Computed values

HfTaAlC [P6_3mc] by PET-OMAD-S (machine-learned potential) => volume 15.1 Å³/atom